DFT results

## B2 YZn in Pm-3m, +2% biaxial strain in the (111) plane, other dimensions held
DFT (LDA) results
min. optical phonon freq. at Γ (imag. as negative): 135.5 cm^-1

## W2MoSi6 in Fmmm
DFT (PBE) results
longest Si bond length in the first coordination shell: 2.648 Å

## Ga₅AlP₂As₄ in R3, under an applied pressure of 2 GPa
PET-OMAD-S+D3(BJ) (machine-learned potential) results
mean atomic volume: 20.7 Å3/atom

## TiMn₂B₆ in R3̄m
DFT (PBE) results
formation energy per atom: -0.50 eV per atom